Computed values

Compound & Case & Method & Remark & Result \\
\hline
AlMe2Cl adsorbed on fluorinated MgO(111), with 13.1 bridging F per nm² & adsorbed as the whole molecule, 1.09 per square nanometre & r²SCAN+rVV10 & - & surface distortion energy 0.09 eV; adsorbate strain energy (distortion/interaction analysis) 0.10 eV; interaction energy of the deformed adsorbate and surface -0.67 eV; ΔEc,nl on adsorption (nonlocal dispersion term) -0.30 eV \\
dicobalt hexacarbonyl tert-butylacetylene adsorbed on bare Mo(110) & adsorbed as the whole molecule, 0.65 per square nanometre & r²SCAN+rVV10 & partly dissociated, with a bond stretched by over 18% & surface distortion energy 1.69 eV; adsorbate strain energy (distortion/interaction analysis) 10.64 eV; interaction energy of the deformed adsorbate and surface -21.55 eV; ΔEc,nl on adsorption (nonlocal dispersion term) -1.61 eV \\
NEt3 adsorbed on α-cristobalite SiO2(101) with 2.4 OSiMe3 and 2.4 OH per nm² & adsorbed as the whole molecule, 0.61 per square nanometre & r²SCAN+rVV10 & distant slab atoms move, so it may depend on the cell's size; one of several forms of this termination & surface distortion energy 0.68 eV; adsorbate strain energy (distortion/interaction analysis) 0.12 eV; interaction energy of the deformed adsorbate and surface -1.42 eV; ΔEc,nl on adsorption (nonlocal dispersion term) -0.68 eV \\
CF4 adsorbed on hydroxylated monoclinic HfO2(-111), with 2.3 terminal OH, 2.3 bridging OH and 2.3 H2O per nm² & adsorbed as the whole molecule, 0.76 per square nanometre & r²SCAN+rVV10 & - & surface distortion energy 0.01 eV; adsorbate strain energy (distortion/interaction analysis) 0.02 eV; interaction energy of the deformed adsorbate and surface -0.37 eV; ΔEc,nl on adsorption (nonlocal dispersion term) -0.23 eV; change in zero-point energy upon adsorption 0.01 eV; highest-frequency harmonic mode of the adsorbate 1274 cm⁻¹ \\
(1,5-cyclooctadiene)(ethylcyclopentadienyl)iridium adsorbed on bare Ir(111) & adsorbed as the whole molecule, 0.63 per square nanometre & r²SCAN+rVV10 & - & surface distortion energy 0.02 eV; adsorbate strain energy (distortion/interaction analysis) 0.11 eV; interaction energy of the deformed adsorbate and surface -1.71 eV; ΔEc,nl on adsorption (nonlocal dispersion term) -1.06 eV \\
benzotriazole adsorbed on Co(0001), with a full layer of H in fcc hollows & adsorbed as the whole molecule, 1.19 per square nanometre & r²SCAN+rVV10 & - & surface distortion energy 0.00 eV; adsorbate strain energy (distortion/interaction analysis) 0.00 eV; interaction energy of the deformed adsorbate and surface -0.71 eV; ΔEc,nl on adsorption (nonlocal dispersion term) -0.52 eV \\
H2 on clean β-Ga2O3(010) & adsorbed as the whole molecule, 0.73 per square nanometre & r²SCAN+rVV10 & the surface is metastable, as it has a lower form; at best metastable, as a reacted form is lower in r2SCAN+rVV10 & surface distortion energy 0.04 eV; adsorbate strain energy (distortion/interaction analysis) 0.01 eV; interaction energy of the deformed adsorbate and surface -0.31 eV; ΔEc,nl on adsorption (nonlocal dispersion term) -0.06 eV; change in zero-point energy upon adsorption 0.12 eV; highest-frequency harmonic mode of the adsorbate 4059 cm⁻¹ \\
BCl3 on unpassivated In0.5Ga0.5As(110) & adsorbed as the whole molecule, 0.69 per square nanometre & r²SCAN+rVV10 & the alloy is an ordered stand-in & surface distortion energy 0.43 eV; adsorbate strain energy (distortion/interaction analysis) 1.79 eV; interaction energy of the deformed adsorbate and surface -3.44 eV; ΔEc,nl on adsorption (nonlocal dispersion term) -0.35 eV; change in zero-point energy upon adsorption 0.00 eV; highest-frequency harmonic mode of the adsorbate 736 cm⁻¹ \\
TiCl4 adsorbed on bare bixbyite In2O3(111) & coverage 0.56 per nm², intact & r²SCAN+rVV10 & partly dissociated, with a bond stretched by over 18%; at best metastable, as a reacted form is lower in r2SCAN+rVV10; a bond of the surface opens & surface distortion energy 2.24 eV; adsorbate strain energy (distortion/interaction analysis) 3.35 eV; interaction energy of the deformed adsorbate and surface -8.09 eV; ΔEc,nl on adsorption (nonlocal dispersion term) -0.50 eV; change in zero-point energy upon adsorption 0.03 eV; highest-frequency harmonic mode of the adsorbate 753 cm⁻¹ \\
Mo(CO)6 adsorbed on monolayer MoS2 (freestanding) & adsorbed as the whole molecule, 0.72 per square nanometre & r²SCAN+rVV10 & - & surface distortion energy 0.00 eV; adsorbate strain energy (distortion/interaction analysis) 0.01 eV; interaction energy of the deformed adsorbate and surface -0.38 eV; ΔEc,nl on adsorption (nonlocal dispersion term) -0.32 eV \\
benzaldehyde adsorbed on amorphous Al2O3 with 7.2 OH per nm² & adsorbed as the whole molecule, 0.90 per square nanometre & r²SCAN+rVV10 & one small patch, and a learned potential made the glass; the surface is metastable, as it has a lower form & surface distortion energy 0.54 eV; adsorbate strain energy (distortion/interaction analysis) 0.10 eV; interaction energy of the deformed adsorbate and surface -1.83 eV; ΔEc,nl on adsorption (nonlocal dispersion term) -0.45 eV \\
NH3 on θ-TaN(0001) with a full NH layer in place of the next N layer & adsorbed as the whole molecule, 1.12 per square nanometre & r²SCAN+rVV10 & an idealized termination & surface distortion energy 0.02 eV; adsorbate strain energy (distortion/interaction analysis) 0.00 eV; interaction energy of the deformed adsorbate and surface -0.25 eV; ΔEc,nl on adsorption (nonlocal dispersion term) -0.11 eV; change in zero-point energy upon adsorption 0.05 eV; highest-frequency harmonic mode of the adsorbate 3582 cm⁻¹ \\
Hf(NMe2)4 adsorbed on Ge(100)-(2×1), with one H on each dimer atom & adsorbed as the whole molecule, 0.78 per square nanometre & r²SCAN+rVV10 & - & surface distortion energy 0.01 eV; adsorbate strain energy (distortion/interaction analysis) 0.03 eV; interaction energy of the deformed adsorbate and surface -0.72 eV; ΔEc,nl on adsorption (nonlocal dispersion term) -0.54 eV \\
atomic O on hydroxylated m-ZrO2(001) (7.5 bridging OH/nm²) & coverage of 0.93 × 10¹⁴ cm⁻² & r²SCAN+rVV10 & a bond of the surface opens & surface distortion energy 1.96 eV; interaction energy of the deformed adsorbate and surface -4.27 eV; ΔEc,nl on adsorption (nonlocal dispersion term) -0.12 eV; change in zero-point energy upon adsorption 0.09 eV; highest-frequency harmonic mode of the adsorbate 937 cm⁻¹ \\
SiH3(NMe2)/W(110) adsorption system with no coadsorbates & adsorbed as the whole molecule, 0.88 per square nanometre & r²SCAN+rVV10 & - & surface distortion energy 0.21 eV; adsorbate strain energy (distortion/interaction analysis) 2.23 eV; interaction energy of the deformed adsorbate and surface -6.18 eV; ΔEc,nl on adsorption (nonlocal dispersion term) -0.59 eV \\
pyrrole adsorbed on bare anatase TiO2(101) & adsorbed as the whole molecule, 0.86 per square nanometre & r²SCAN+rVV10 & - & surface distortion energy 0.16 eV; adsorbate strain energy (distortion/interaction analysis) 0.04 eV; interaction energy of the deformed adsorbate and surface -1.08 eV; ΔEc,nl on adsorption (nonlocal dispersion term) -0.33 eV \\
NO adsorbed on TiN(111), with a full layer of O in the places of the next N & coverage 1.08 per nm², intact & r²SCAN+rVV10 & an idealized termination; a bond of the surface opens & surface distortion energy 1.66 eV; adsorbate strain energy (distortion/interaction analysis) 0.04 eV; interaction energy of the deformed adsorbate and surface -2.74 eV; ΔEc,nl on adsorption (nonlocal dispersion term) 0.01 eV; change in zero-point energy upon adsorption 0.04 eV; highest-frequency harmonic mode of the adsorbate 1753 cm⁻¹ \\
AlCl3/a-Si2N2O (surface groups per nm²: 1.7 NH2, 3.4 OH, 3.4 NH) & adsorbed as the whole molecule, 0.85 per square nanometre & r²SCAN+rVV10 & one small patch, and a learned potential made the glass; the surface is metastable, as it has a lower form; a bond of the surface opens & surface distortion energy 1.30 eV; adsorbate strain energy (distortion/interaction analysis) 0.71 eV; interaction energy of the deformed adsorbate and surface -4.36 eV; ΔEc,nl on adsorption (nonlocal dispersion term) -0.30 eV; change in zero-point energy upon adsorption 0.03 eV; highest-frequency harmonic mode of the adsorbate 562 cm⁻¹ \\
MeOH adsorbed on AlN(0001), with NH2 on three in four of the top Al atoms and NH3 on the rest & adsorbed as the whole molecule, 1.00 per square nanometre & r²SCAN+rVV10 & the slab has an unscreened polarization field & surface distortion energy 0.06 eV; adsorbate strain energy (distortion/interaction analysis) 0.01 eV; interaction energy of the deformed adsorbate and surface -0.50 eV; ΔEc,nl on adsorption (nonlocal dispersion term) -0.13 eV; change in zero-point energy upon adsorption 0.04 eV; highest-frequency harmonic mode of the adsorbate 3357 cm⁻¹ \\
Si(OEt)4 adsorbed on a free sheet of graphene & coverage 0.77 per nm², intact & r²SCAN+rVV10 & - & surface distortion energy 0.00 eV; adsorbate strain energy (distortion/interaction analysis) 0.08 eV; interaction energy of the deformed adsorbate and surface -0.82 eV; ΔEc,nl on adsorption (nonlocal dispersion term) -0.55 eV \\
H2O adsorbed on Si0.5Ge0.5(100)-(2×1), with one Cl on each dimer atom & coverage 0.82 per nm², intact & r²SCAN+rVV10 & one random arrangement of the alloy & surface distortion energy 0.08 eV; adsorbate strain energy (distortion/interaction analysis) 0.01 eV; interaction energy of the deformed adsorbate and surface -0.62 eV; ΔEc,nl on adsorption (nonlocal dispersion term) -0.16 eV; change in zero-point energy upon adsorption 0.08 eV; highest-frequency harmonic mode of the adsorbate 3698 cm⁻¹ \\
Si2H6 adsorbed on bare Cu(111) & coverage 1.14 per nm², intact & r²SCAN+rVV10 & partly dissociated, with a bond stretched by over 18%; at best metastable, as a reacted form is lower in r2SCAN+rVV10 & surface distortion energy 0.15 eV; adsorbate strain energy (distortion/interaction analysis) 2.36 eV; interaction energy of the deformed adsorbate and surface -4.00 eV; ΔEc,nl on adsorption (nonlocal dispersion term) -0.47 eV \\
Hf(NEtMe)4 adsorbed on 4H-SiC(0001), with one OH on each top Si atom & coverage 0.56 per nm², intact & r²SCAN+rVV10 & an idealized termination & surface distortion energy 0.04 eV; adsorbate strain energy (distortion/interaction analysis) 0.25 eV; interaction energy of the deformed adsorbate and surface -1.05 eV; ΔEc,nl on adsorption (nonlocal dispersion term) -0.73 eV \\
EtCOOH adsorbed on Si(100)-(2×1), with one H on each dimer atom & adsorbed as the whole molecule, 0.85 per square nanometre & r²SCAN+rVV10 & at best metastable, as a reacted form is lower in r2SCAN+rVV10 & surface distortion energy 0.01 eV; adsorbate strain energy (distortion/interaction analysis) 0.03 eV; interaction energy of the deformed adsorbate and surface -0.40 eV; ΔEc,nl on adsorption (nonlocal dispersion term) -0.24 eV \\
MoCl5 on unpassivated RuO2(110) & adsorbed as the whole molecule, 0.85 per square nanometre & r²SCAN+rVV10 & the slab's magnetism is unchecked; the slab's magnetism is probably much exaggerated; at best metastable, as a reacted form is lower in r2SCAN+rVV10 & surface distortion energy 0.20 eV; adsorbate strain energy (distortion/interaction analysis) 0.33 eV; interaction energy of the deformed adsorbate and surface -2.87 eV; ΔEc,nl on adsorption (nonlocal dispersion term) -0.57 eV; change in zero-point energy upon adsorption 0.02 eV; highest-frequency harmonic mode of the adsorbate 436 cm⁻¹ \\
AlMe2Cl adsorbed on GaN(0001), with OH on three in four of the top Ga atoms and H2O on the rest & adsorbed as the whole molecule, 0.95 per square nanometre & r²SCAN+rVV10 & the slab has an unscreened polarization field; the surface is metastable, as it has a lower form & surface distortion energy 0.66 eV; adsorbate strain energy (distortion/interaction analysis) 0.71 eV; interaction energy of the deformed adsorbate and surface -3.12 eV; ΔEc,nl on adsorption (nonlocal dispersion term) -0.36 eV \\
SF6 on a-Si3N4 with 4.3 NH2 and 4.3 NH per nm² & adsorbed as the whole molecule, 0.86 per square nanometre & r²SCAN+rVV10 & one small patch, and a learned potential made the glass; the surface is metastable, as it has a lower form & surface distortion energy 0.01 eV; adsorbate strain energy (distortion/interaction analysis) 0.00 eV; interaction energy of the deformed adsorbate and surface -0.32 eV; ΔEc,nl on adsorption (nonlocal dispersion term) -0.24 eV \\
HfF4 adsorbed on bare β-Mo2N(001) & coverage 0.69 per nm², intact & r²SCAN+rVV10 & the surface is metastable, as it has a lower form & surface distortion energy 0.37 eV; adsorbate strain energy (distortion/interaction analysis) 3.00 eV; interaction energy of the deformed adsorbate and surface -6.42 eV; ΔEc,nl on adsorption (nonlocal dispersion term) -0.53 eV; change in zero-point energy upon adsorption 0.04 eV; highest-frequency harmonic mode of the adsorbate 502 cm⁻¹ \\
HF adsorbed on zinc-blende ZnS(110), with one H2S for each top Zn, a third of them split into SH and H & adsorbed as the whole molecule, 0.82 per square nanometre & r²SCAN+rVV10 & the surface is metastable, as it has a lower form & surface distortion energy 0.10 eV; adsorbate strain energy (distortion/interaction analysis) 0.06 eV; interaction energy of the deformed adsorbate and surface -0.72 eV; ΔEc,nl on adsorption (nonlocal dispersion term) -0.07 eV; change in zero-point energy upon adsorption 0.06 eV; highest-frequency harmonic mode of the adsorbate 3047 cm⁻¹ \\
HfCp(NMe2)3 adsorbed on hydroxylated bixbyite Y2O3(111), with 3.1 bridging OH per nm² & adsorbed as the whole molecule, 0.52 per square nanometre & r²SCAN+rVV10 & a bond of the surface opens & surface distortion energy 1.01 eV; adsorbate strain energy (distortion/interaction analysis) 1.88 eV; interaction energy of the deformed adsorbate and surface -4.37 eV; ΔEc,nl on adsorption (nonlocal dispersion term) -1.01 eV \\
AlMe3 adsorbed on GaAs(100)-(2×2), ending in As-S pairs & coverage 0.78 per nm², intact & r²SCAN+rVV10 & at best metastable, as a reacted form is lower in r2SCAN+rVV10 & surface distortion energy 0.04 eV; adsorbate strain energy (distortion/interaction analysis) 0.19 eV; interaction energy of the deformed adsorbate and surface -1.19 eV; ΔEc,nl on adsorption (nonlocal dispersion term) -0.37 eV \\
acetic acid adsorbed on hydroxylated wurtzite ZnO(10-10), with 3.0 terminal OH, 3.0 bridging OH and 3.0 H2O per nm² & coverage 0.75 per nm², intact & r²SCAN+rVV10 & at best metastable, as a reacted form is lower in r2SCAN+rVV10 & surface distortion energy 0.50 eV; adsorbate strain energy (distortion/interaction analysis) 0.20 eV; interaction energy of the deformed adsorbate and surface -1.59 eV; ΔEc,nl on adsorption (nonlocal dispersion term) -0.22 eV \\